RPBE predicts that hafnium diffusion along the Σ11 (113)[1-10] symmetric tilt grain boundary in face-centered cubic rhodium (remark: the same calculation in r2SCAN missed its lab check) has a solute segregation energy from the preferred site in bulk rhodium (negative for binding) of -0.22 eV.